With LAK on r²SCAN geometries, we obtain for a Zn atom (bonded to 4 O; 3.42 Å from the defect) at an O vacancy (charge +2; the missing O was bonded to 1 In, 1 Ga and 1 Zn; nearest metals Zn at 2.2 Å, Ga at 3.0 Å, Zn at 3.4 Å, In at 3.4 Å and Zn at 3.4 Å) in InGaZnO4 in a low-density amorphous state at 5.24 g/cm³ (remark: such values missed their lab check; a learned potential made the glass; the structure isn't a minimum in HSE06; includes a lasting rearrangement of the glass) a ⁶⁷Zn quadrupole coupling constant (C_Q) of 27.2 MHz.